DFT results

We ran SCAN0 on Mg3CdAsSe2I (space group P1) (remark: doubtful: it includes the strain energy of another functional's geometry) and found that its formation energy referenced to the I-4 phases of Cd4AsSe2I and Mg4AsSe2I is -5.665 meV/atom.